At the rSCAN level, CsRbCaBr4 in I4mm, tetragonal shows a conduction-band effective mass of 0.39 mₑ.